Within DFT-r2SCAN, monoclinic Sr3Ni4Al2 in C2/m is found to have a real part of the relative permittivity at 633 nm of -3.9 and an imaginary part of the dielectric constant at a wavelength of 633 nm of 12.